formula  case  theory  shortest B-Al distance from the solute [Å]  shortest B-Sc distance from the solute [Å]  V<sub>Vor</sub>(B solute) [Å^3]
interstitial B at the Σ5 (210)[001] symmetric tilt grain boundary in L12 Al3Sc  most stable site, one solute atom per 1.12 nm²  DFT (r2SCAN)  2.34  2.42  12.3